DFT results

We ran LDA on Zr$_{2}$TaC$_{2}$N [I4/mmm] (remark: doubtful: it includes the strain energy of another functional's geometry) and found that its formation energy per atom is -1.24 eV atom⁻¹.